compound; system; method; remark; mean phonon-defect scattering rate at 2 THz (mass perturbation only) [ns⁻¹]; mean phonon-defect scattering rate at 3 THz (mass perturbation only) [ns⁻¹]; mean phonon-defect scattering rate at 4 THz (mass perturbation only) [ns⁻¹]; mean phonon-defect scattering rate at 6 THz (mass perturbation only) [ns⁻¹]; mean phonon-defect scattering rate at 8 THz (mass perturbation only) [ns⁻¹]; mean phonon-defect scattering rate at 12 THz (mass perturbation only) [ns⁻¹]
zincblende CSi; Ca substituting for Si, net charge -1, 1 unpaired e⁻, 1E20 defects/cc, free-carrier scattering omitted; r2SCAN + T-matrix and Boltzmann transport; "this method missed its lab check on dopants that give free carriers; leaves out scattering by the defect's spin or reorientation"; 0.012; 0.071; 0.27; 2.3; 17; 20